Computed values

Q: What does DFT-PBEsol give for SnSi3 (Pmn21, orthorhombic) (at the lattice parameters of GeSi3)?
A: The calculated bandgap energy is 0.00 eV.

Q: What does DFT-HSE06 give for Ba2Sr2Ti2Te7Se (P1, triclinic) (under 4 GPa)?
A: The calculated bandgap energy is 1.17 eV.

Task: estimate the DFT-HSE06 result for ScCu4Sn (F-43m).
Answer: calculated bandgap energy 0.00 eV

Task: estimate the BEEF-vdW result for La2Ag3AuSi4 (C222, orthorhombic) (under 4.5 GPa).
Answer: calculated bandgap energy 0.00 eV